antifluorite Rb2Se in Fm-3m by r2SCAN+D3(BJ)-ATM -> low-frequency dielectric constant 5.6